Q: What does r2SCAN give for Ga$_{7}$RhSr$_{2}$ (P-4m2)?
A: The ρλ along the worst axis is 23.5 ×10⁻¹⁶ Ω m².

Q: What does r2SCAN+rVV10 give for K$_{2}$PuSe$_{6}$U$_{2}$ (C2/m)?
A: The principal component of the electric field gradient at the potassium site is -1.13 ×10²¹ V/m², the quadrupole asymmetry parameter for potassium is 0.10, the magnitude of the K quadrupole coupling constant is 1.64 MHz and the highest zero-field quadrupole resonance frequency of the K nuclei is 0.823 MHz.

Task: estimate the r2SCAN result for TaWMn4 (P-3m1).
Answer: g(E$_{F}$) 0.75 per eV per atom

Q: What does HSE06 give for CdCl2-type Br$_{2}$Cd (R-3m)?
A: The calculated energy gap is 4.02 eV.
In experiments on it, the band gap is 4.5 eV.

Q: What does r2SCAN give for Cu$_{2}$In$_{2}$MgS$_{5}$ (Cm)?
A: The occupied S 3p band center relative to the valence band maximum is -4.05 eV.

Task: estimate the r2SCAN result for H$_{6}$Li$_{2}$MnNa (R3).
Answer: electron effective mass m* 2.10 m_e

Task: estimate the HSE06 result for C16H8Br2F4N2 (P-1).
Answer: calculated energy gap 4.09 eV

Q: What does r2SCAN give for YSc2Ni4Si4 (Immm)?
A: The atomic volume is 14.6 Å^3/atom.

Task: estimate the r2SCAN+rVV10 result for Br$_{4}$PuSc (P-1).
Answer: effective hole mass along a direction tilted 2° from the c axis 2.2 m_e and effective mass of holes at 4° to the a-axis 26 m_e

Task: estimate the r2SCAN result for AgSrZn (C2/m).
Answer: Ag 4d electron count per atom (filled states) 9.9, occupied Ag 4d band center relative to the Fermi level -5.02 eV, Zn 3d electron count per atom (filled states) 10 and occupied Zn 3d band center relative to the Fermi level -7.42 eV

Q: What does r2SCAN+U give for O$_{4}$Sr$_{2}$V (P2$_{1}$/c)?
A: The net magnetization is 0.00 μ_B/atom.

Task: estimate the r2SCAN result for SrCa2Pt2 (Cmc21).
Answer: N(E$_{F}$) with SOC 0.23 per eV per atom